First-principles data

Task: estimate the DFT-r2SCAN result for γ-gallium selenide.
Answer: density ρ 4.80 g/cm^3, E_hull (compound itself excluded from the hull) -95 meV atom⁻¹ and cohesive energy (E_coh) 3.38 eV/atom
When GaSe (phase not stated) is measured, the density is 5.03 g/cm³ (298 K).